{"compound": "CdGa4P4S", "space_group": "R3m", "system": "element: P, site: P4", "method": "BSE on r2SCAN", "redshift of the first phosphorus K-edge peak from the conduction band onset by the Bethe-Salpeter equation [eV]": -1.8, "linear dichroism at the P 1s absorption edge [Mb]": 0.06}
{"compound": "MgVB4", "space_group": "P6/mmm", "method": "r2SCAN", "total magnetic moment per atom [μB/atom]": 0.0}
{"compound": "NdMg4Ga2", "space_group": "Cmmm", "system": "(131) surface", "method": "r2SCAN", "surface energy σ [J/m^2]": 0.9}
{"compound": "BaBi2O6", "space_group": "P-31m", "method": "HSE06, on the structure from r2SCANh, of the electrons alone, at long wavelengths", "index of refraction calculated with HSE06": 1.924, "HSE06 birefringence": 0.262}